{"formula": "hydroxylated bixbyite In₂O₃(111) (3.4 bridging OH nm⁻²)", "case": "reaction O-H* + WF6 → O-WF5* + HF (first ligand exchange), 1.78 nm² cell", "xc": "HSE06-D3(BJ)//r²SCAN+rVV10", "remark": "not checked against measurements", "reaction energy (from the separated reactants to the separated products, at the best site found) [eV]": -1.72}
{"formula": "C₂H₄(a) → CH₂CH(a) + H(a) on the Rh(100) facet", "xc": "r²SCAN+rVV10//rev-vdW-DF2", "remark": "not checked against measurements", "reaction energy (each species adsorbed separately) [eV]": -0.32}
{"formula": "(0001) surface of GaN with three quarters of the topmost gallium atoms capped by NH₂ and the remainder by NH₃", "case": "etch step *Ga + *NH2 + HF(g) + HF(g) → *Ga-F + HF(g) + NH3(g) (HF turning NH2 into NH3, with a second HF as the proton's relay), 1.05 nm² cell", "xc": "HSE06-D3(BJ)//r²SCAN+rVV10", "remark": "not checked against measurements; the polar slab has an unscreened field", "reaction energy (from the separated reactants to the separated products) [eV]": -1.15, "reaction energy (from the separated reactants to the separated products, at the best site found) [eV]": -1.15, "reaction energy (from the separated reactants to the adsorbed products, before desorption) [eV]": -0.45}
{"formula": "Na₂Si₂O₅ in the amorphous state", "case": "reaction Si-O + HF → Si-F + H-O of one molecule with one Si-O bond, at one 1.57 Å bond picked for a low transition state, with the attacked Si bonded to 4 O, and the leaving O to 1 Si and 3 Na at angles of 94°, 99° and 127° to the bond", "xc": "rev-vdW-DF2 on r²SCAN+rVV10 geometries", "remark": "the same calculation in r2SCAN+rVV10 missed its lab check on reaction energies; a learned potential made the glass; other bonds change too; the search is unsure in glasses with a metal; the attacked bond doesn't fully break", "reaction energy (from the free gas and the empty glass, negative if favourable) [eV]": -1.03}